First-principles data

cubic PbF2 (111) on top of rhombohedral KSmS2 (0001) / r2SCAN+rVV10 / work of separation: 0.347 J/m² / shortest distance across: 2.68 Å / interface dipole: 1.75 eV
rhombohedral TeO3 (01-12) on top of hexagonal ZnO (10-10) / r2SCAN+rVV10 with HSE06 band edges / valence offset (film less substrate): -1.89 eV / conduction offset (film less substrate): -1.27 eV
orthorhombic Y4C5 (100)/rhombohedral Cs2O (0001) interface / r2SCAN+rVV10 with HSE06 band edges (remark: this method failed a lab check: a barrier's change between two metals on one substrate) / electron barrier: 1.67 eV / hole barrier: 0.596 eV
Ta5Ga2N (I4/mmm) / r²SCAN / net moment: 0.00 μB per atom